Calculations on NaYTe₂ (sodium yttrium telluride) (R3̄m, No. 166) with r²SCAN yield a density of 4.80 g/cm³, an energy above competing phases of -103 meV/atom and a cohesive energy of 4.02 eV/atom.

Calculations on Bi₂Se₃ (bismuth selenide) (C2/m, No. 12) with r2SCAN+rVV10 yield a density of 7.05 g/cm³ and a cohesive energy of 3.06 eV/atom. As measured, Bi2Se3 (R-3m) has a cohesive energy of 2.62 eV per atom (heats of formation). As measured, Bi2Se3 (tetradymite, R-3m) has a density of 7.51 g/cm³.

With r²SCAN, we obtain for BaSrNb₂O₇ (barium strontium niobium oxide) (Cmc2₁, No. 36) a density of 5.46 g/cm³ and a cohesive energy of 6.51 eV/atom.

Calculations on MgZrS₂ (magnesium zirconium sulfide) (P6₃/mmc, No. 194) with r²SCAN yield a density of 4.21 g/cm³, an energy above competing phases of 75 meV/atom and a cohesive energy of 5.02 eV/atom.

Calculations on Mo₅Si₆ (molybdenum silicide) (I4/mmm, No. 139) with r²SCAN yield a density of 7.11 g/cm³, an energy above competing phases of 308 meV/atom, a cohesive energy of 5.24 eV/atom and a states at Fermi level of 0.85 per eV per atom.

With r2SCAN+rVV10, we obtain for Tl2Pb(SeO4)2 (R-3m) a density of 7.21 g/cm³, an energy above competing phases of -16 meV/atom and a cohesive energy of 3.79 eV/atom.

With r2SCAN+rVV10, we obtain for BaPbS₂ (barium lead sulfide) (R3̄m, No. 166) a density of 5.78 g/cm³, an energy above competing phases of 20 meV/atom and a cohesive energy of 4.41 eV/atom.

Calculations on KBaP (P-62m) with r²SCAN yield a density of 3.49 g/cm³, an energy above competing phases of 62 meV/atom and a cohesive energy of 2.92 eV/atom.

Calculations on CsRbI3 (Cmmm) with r2SCAN+rVV10 yield a density of 3.74 g/cm³, a cohesive energy of 2.52 eV/atom and a states at Fermi level of 0.086 per eV per atom.

Calculations on CaMg₂As₂ (calcium magnesium arsenide) (P3̄m1, No. 164) with r²SCAN yield a density of 3.40 g/cm³, an energy above competing phases of -107 meV/atom and a cohesive energy of 3.39 eV/atom. In experiments on it, the density is 3.4 g/cm³ (Al2CaSi2 type, X-ray density).

With r2SCAN+rVV10, we obtain for AlCl₃ (aluminum chloride) (P6₃/mmc, No. 194) a density of 2.06 g/cm³, an energy above competing phases of 256 meV/atom and a cohesive energy of 3.52 eV/atom. Experiment gives AlCl3 (C2/m) a density of 2.44 g/cm³ (288 to 298 K) and a cohesive energy of 3.59 eV per atom (heats of formation).

With r²SCAN, we obtain for BaCuSF (P4/nmm, No. 129) a density of 5.51 g/cm³ and a cohesive energy of 4.72 eV/atom.